DFT results

calcium-doped ZrO₂, antipolar orthorhombic phase (Pbca), 3.12% of cation sites doped, 1.56% of oxygen sites vacant as compensation, lattice-matched to the polar phase's (001) plane under +2% biaxial strain, own minimum-energy orientation, cation disorder from a single Zr₃₁CaO₆₃ SQS by HSE06 on r2SCAN+rVV10 geometries (remark: not checked against measurements) => theoretical band gap E_g (counting any defect levels) 5.30 eV
Be-doped rock-salt MgO (8 Be replacing Mg in 16 formula units), most stable arrangement identified, P1 cell fully relaxed at 0 GPa by DD-PBE0 on r2SCAN+rVV10 geometries (remark: not checked against measurements; the rock-salt cell is probably only metastable; the rock-salt cell is far from its ideal form) => theoretical band gap E_g 7.73 eV
(Mg, Zr)-codoped w-GaN with Mg on 12.5% and Zr on 12.5% of cation sites, unstressed, disorder represented by a single Ga₃₆Mg₆Zr₆N₄₈ quasirandom cell by HSE06 on r2SCAN+rVV10 geometries (remark: this method missed its lab check) => theoretical band gap E_g (counting any defect levels) 2.88 eV
Ca4Zr3O10 (space group P21/c) by HSE06 on r2SCAN+rVV10 geometries (remark: the Ruddlesden-Popper cell can't hold tilts that may lower it) => theoretical band gap E_g 5.76 eV
wurtzite AlN doped with 50% Sc on the cation sites, with the dopants aligned in continuous columns along the c axis, Al₂₄Sc₂₄N₄₈ cell at zero stress, most favorable ferroelectric switching path found without constraints in 48 formula units by HSE06 on r2SCAN+rVV10 geometries => theoretical band gap E_g (at the transition state) 2.26 eV
a (100) superlattice of anatase TiO2 and SiO2, 1 and 1 cation planes in turn, stress-free, space group P21/m by HSE06 on r2SCAN+rVV10 geometries (remark: not checked against measurements) => theoretical band gap E_g 3.84 eV
polar orthorhombic (Pca21) Hf₀.₅Zr₀.₅O₂ with Gd on 6.25% of the cation sites and compensating vacancies on 1.56% of the O sites, -3% biaxially strained (111) film, disorder represented by a single Hf₁₅Zr₁₅Gd₂O₆₃ SQS, concerted polarization flip, polar and spacer layers exchanging roles by HSE06 on r2SCAN+rVV10 geometries (remark: 4f levels left out) => theoretical band gap E_g (at the transition state) 5.04 eV
anatase TiO₂:Y (2 Y replacing Ti, 1 O vacancy, 16-formula-unit cell), most stable arrangement identified, P1 cell fully relaxed at 0 GPa by DD-PBE0 on r2SCAN+rVV10 geometries (remark: not checked against measurements; the anatase cell is probably only metastable) => theoretical band gap E_g 3.80 eV